Bi3SbSe2Te4 [Pm] by MACE-MPA-0+D3(BJ) (machine-learned potential) → lowest zone-center optical phonon frequency (negative if imaginary) 42.07 1/cm
orthorhombic ordered Zr0.5Ti0.5Si [No. 31] by PET-MAD-S 1.6 (machine-learned potential) → lowest zone-center optical phonon frequency (negative if imaginary) 154.1 1/cm